First-principles data

PBEsol on HSE06 geometries gives the F-Li pair (F_N–Li_Ga) in wurtzite GaN in No. 186 (charge +1, spin 1/2, about Cs symmetry, nucleus: Ga with 4 N at 1.94 to 1.95 Å, 4.39 Å from the atom with the most spin, mean of 2 alike) (remark: the isotropic part lacks core polarization) an isotropic ⁶⁹Ga hyperfine coupling a of -9.90 MHz and an axial ⁶⁹Ga hyperfine coupling b (A∥ = a + 2b) of 1.06 MHz.